Simulation summary

MACE-MPA-0 (machine-learned potential) predicts that Ba2CuPdGe6 (space group Amm2, orthorhombic) has a lowest optical phonon frequency at Γ (imaginary shown as negative) of 62.03 cm⁻¹.
r²SCAN gives ZrAuAl2 (space group P4/mmm, tetragonal) a lattice parameter along the a axis of 4.176 angstrom, a c-axis length of 3.985 angstrom, a density ρ of 8.174 g/cm³ and a mean nearest-neighbour distance of 2.886 angstrom.